Task: estimate the ωB97X-D3(BJ) result for gaseous La(OEt)3⁺ (doublet, cation of: triethoxolanthanum).
Answer: minimum La–O distance between central atom and ligand 2.108 angstrom, longest La(center)–O(ligand) distance 2.548 angstrom, narrowest O–La–O angle 98 degrees and maximum O–La–O valence angle 111 degrees

Q: What does ωB97X-D3(BJ) give for gaseous La(OH)(OiPr)2 (name: hydroxodiisopropoxolanthanum)?
A: The minimum La–O distance between central atom and ligand is 2.186 angstrom, the longest La(center)–O(ligand) distance is 2.195 angstrom, the narrowest O–La–O angle is 112 degrees and the maximum O–La–O valence angle is 117 degrees.